| crystal | symmetry | case | method | remark | result |
|---|---|---|---|---|---|
| half-Heusler SnPtTi | F-43m, No. 216 | - | r²SCAN+rVV10 | - | magnetic moment per atom 0.00 μB per atom |
| Y2Rh3Sn5 | Cmc21 | - | r2SCAN | - | phonon contribution to the resistivity at T = 300 K along the best-conducting axis 18.69 μΩ-cm |
| Ag3AsS4 (silver thioarsenate) | Pmn21, No. 31 | - | r²SCAN+rVV10 | - | maximum acousto-optic figure of merit M2 for longitudinal waves 45.62 10⁻¹⁵ s³/kg; maximum Brillouin figure of merit n⁷p²/(ρv) 1850 10⁻⁹ m² s/kg; pressure derivative of the average refractive index (dn/dP) 18.09 10⁻³ per GPa; maximum stress-optic coefficient 78.42 per TPa |
| Tl4PdLi | I4/mcm, No. 140 | - | r²SCAN, from the Fermi surface | - | average plasma frequency ωp 5.00 eV |
| Cu2ZrSc3 | P4/mmm, No. 123 | (103) slab | r2SCAN | - | specific surface energy 1.40 J/m2 |
| NiHfGe | Pnma, No. 62 | - | PBEsol | - | shear modulus μ 95 GPa; Young's modulus 240 GPa |
| CuYBaTe3 | Cmcm, No. 63 | - | r2SCAN | - | calculated bandgap energy 0.83 eV |
| InZn2AgTe4 | I-42m, No. 121 | - | G0W0@r²SCAN, with spin-orbit coupling where it matters, at 300 K | - | n-type DOS effective mass md* at the G₀W₀ level 0.10 mₑ |
| AgSeCN | R3m, No. 160 | - | HSE06 | - | ΔEf 0.29 eV/atom |
| Bi2BaO4 | C2/m, No. 12 | - | HSE06 | - | calculated smallest direct gap 3.73 eV |
| Cs2P2S6 | Immm, No. 71 | - | strained cells' stresses (r²SCAN+rVV10) | - | longitudinal modulus CL as entered in AMSET 21 GPa |
| Cr2Ra3S6 | R-3c, No. 167 | - | r2SCAN | - | average volume per atom 25.2 A^3/atom |
| Al2Zr3N | P4132, No. 213 | NSP calculation | r2SCAN | - | density 5.64 g/cm³; E_coh per atom 5.81 eV/atom; DOS(EF) 0.775 per eV per atom |
| CoCa2O3 | Immm, No. 71 | - | r²SCAN+rVV10 | - | density 4.29 g/cm³; decomposition energy ΔEd (compound minus competing phases) 62 meV atom⁻¹; E_coh per atom 5.52 eV/atom |
| Sr5Si2P | I4/mcm, No. 140 | gap: HSE06, wavelength: 193, period: 100, width: 30, height: 150 | an index that was given by hand | with an index that was given by hand | wire-grid polarizer extinction ratio at 193 nm 2.0 dB; optical transmission through the wire-grid polarizer (WGP) at 193 nm 16 %; film refractive index at 193 nm 0.72; extinction coefficient κ of the film at a wavelength of 193 nm 1.31 |
| AgRbPS3 | C2/m, No. 12 | (100) slab | r2SCAN | - | specific surface energy 0.15 J/m2 |
| InBi4Te7 | P-3m1, No. 164 | - | Meep, on r²SCAN+rVV10 | - | wire-grid polarizer extinction ratio at 248 nm 10.6 dB; optical transmission through the wire-grid polarizer (WGP) at 248 nm 38 % |
| MoHfSi | Pnma, No. 62 | - | vdW-DF-cx | - | magnetic moment per atom 0.00 μB per atom |
| NiY2Ge6 | Cmce, No. 64 | - | r2SCAN | - | magnetic moment per atom 0.00 μB per atom |
| Ta2Si (ditantalum silicide) | I4/mcm, No. 140 | (211) slab | r2SCAN | - | specific surface energy 2.72 J/m2 |
| Ti4ScN5 | C2/m, No. 12 | (101) slab | r2SCAN | - | E_vac − EF 2.58 eV |
| pyrochlore terbium stannate | - | - | r²SCANh | without LO-TO splitting | highest Γ-point phonon frequency 760 cm^-1 |
| Na2MgTl | P63/mmc | - | r2SCAN | - | ΔEf -0.07 eV/atom |
| InBiO2 | P21/m, No. 11 | - | r²SCAN+rVV10 | - | density 8.86 g/cm³; decomposition energy ΔEd (compound minus competing phases) 144 meV atom⁻¹; E_coh per atom 4.05 eV/atom; DOS(EF) 0.08 per eV per atom |